Calculated properties

- Cs2CuRuCl6 (P-3m1): r2SCAN+rVV10 Cl 3p electron count per atom (filled states) 5.5, normalized first moment of the occupied Cl 3p projected density of states about E_F -3.79 eV
- PrZr2F11 (Ibam, #72): r2SCAN shifted to the HSE06 gap n (E ∥ a, λ = 589 nm) 1.51, RI at 589 nm (along b) 1.51, RI at 589 nm (along c) 1.50
- Fr4Pb3F10 (I4/mmm, #139): r2SCAN mean atoms-in-molecules (AIM) charge on Fr 0.93 e, mean atoms-in-molecules (AIM) charge on Pb 1.57 e, mean atoms-in-molecules (AIM) charge on F -0.84 e
- KCu2TeCl8 (P-1, #2): HSE06 calculated minimum vertical gap between the valence and conduction bands 0.90 eV, calculated SOC-corrected band gap 0.89 eV
- K4U3PuS8 (R-3m, #166): r2SCAN+rVV10 modulus of the U atomic spin moment with SO coupling 2.33 μB, modulus of the Pu atomic spin moment with SO coupling 4.70 μB, net μ_spin (SOC) 13.49 μB per formula unit
- Sc2TiNiIr2Al3 (Amm2, #38): r2SCAN absorption cross section per unit volume of a small sphere in water from 400 to 700 nm 14 μm²/μm³, absorption cross section per unit volume of a small sphere in water from 700 to 1350 nm 4.5 μm²/μm³
- Mn5Rh (Cmmm, #65): r2SCAN N(E_F) 0.52 per eV per atom
- Tl5Pu3O12 (P-62m): r2SCAN enthalpy of formation -1.92 eV per atom